Q: What does DFT (PBE) give for Hf3ZrO8 [P-4m2] (+1.2% biaxial strain in the (001) plane)?
A: The computed band-gap energy is 4.13 eV.

Experimentally, AlN (phase not stated) has a band gap of 6.2 eV (298 K, second group's measurement, ±0.1 eV, optical absorption).
Task: estimate the GW (G₀W₀@PBE) result for aluminum nitride [Fm-3m].
Answer: computed band-gap energy 6.04 eV